Simulation summary

formula & symmetry & system & theory & strain energy per atom [meV per atom] & direction-averaged in-plane stress σ_ip (positive for tension) [GPa] \\
\hline
antiperovskite Co3SnC & Pm-3m & +1.2% biaxial strain in the (001) plane & PET-OMat-S (machine-learned potential) & 3.214 & 3.731 \\